Computed values

formula & system & functional & remark & reaction energy (each species adsorbed separately) [eV] \\
\hline
reaction N2H4* → 2 NH2* on Ru(10-15) precovered with 1.2 dmpd per nm² & 1.69 nm² cell, dmpd: 2,4-dimethylpentadienyl & r2SCAN+rVV10//rev-vdW-DF2 & not checked against measurements & -2.59 \\